Within r²SCAN+U, NaMo2O4 (P-1) is found to have a mass density of 4.87 g/cm3 and an energy above the convex hull of competing phases of 89 meV per atom.
Fe4CoAlSi4 (P4mm) was studied in r2SCAN meta-GGA, where its modulus of rigidity (G) equals 139 GPa and its elastic modulus (E) equals 353 GPa.